Calculated properties

Within rev-vdW-DF2, CH3 adsorbed on Si-terminated PtSi(011) (axes b < a < c) precovered with 3.8 CH3 per nm² (surface cell area 1.58 nm²) is found to have a shortest bond from adsorbate C to surface Si of 1.89 Å and a C-H bond length within the adsorbate of 1.10 Å.
CH3CH2C* on Si-terminated HfSi(210) (cell axes b < c < a) was studied in rev-vdW-DF2, where its shortest bond from adsorbate C to surface Si equals 1.88 Å, its shortest bond from adsorbate C to surface Hf equals 2.14 Å, its shortest bond from adsorbate H to surface Hf equals 2.30 Å, its longest C-C bond length within the adsorbate equals 1.53 Å and its longest C-H bond length within the adsorbate equals 1.15 Å.